Simulation summary

interstitial C in a stack of monoclinic HfO2(010) between TiN(001) electrodes with 3.7 extra O per nm², 9.4×10¹³ cm⁻² in the outer plane of the electrode at interface 1 by DFT-r2SCAN (remark: one site in one model; not checked against measurements) => formation energy at the electrode's Fermi level (against graphite) 1.99 eV